Formula & Symmetry & Method & Computed minimum direct band gap [eV] & Crystal density [g/cm3] & Decomposition energy ΔE$_d$ (compound minus competing phases) [meV per atom] \\
\hline
monoclinic HfGe$_3$O$_8$ & C2/m & HSE & 3.98 & 7.21 & 86 \\
tetragonal ZnSi$_7$P$_2$ & P$\bar{4}$m2 & HSE & 0.85 & 2.73 & 32 \\